DFT results

When titanium (Ti) [No. 225] is calculated with DFT (PBE) (remark: doubtful: it includes the strain energy of another functional's geometry), the ΔE vs. HCP is 57.62 meV per atom.
When body-centered cubic rhenium is calculated with DFT-LDA (remark: doubtful: it includes the strain energy of another functional's geometry), the ΔE vs. HCP is 339.0 meV per atom.
We ran DFT-LDA on Zr [Fm-3m] (remark: doubtful: it includes the strain energy of another functional's geometry) and found that its ΔE vs. HCP is 29.97 meV per atom.
We ran PET-OMAD-S (machine-learned potential) on face-centered cubic hafnium and found that its ΔE vs. HCP is 61.66 meV per atom.